Simulation summary

At the r2SCAN meta-GGA level, MgZnO2 (space group R-3m) shows an energy relative to the Pna21 structure of -1.57 meV/atom.
At the OFR2 level, CaS2 (space group Pa-3) (remark: doubtful: it includes the strain energy of another functional's geometry) shows an energy relative to the Pna21 structure of 2.44 meV/atom.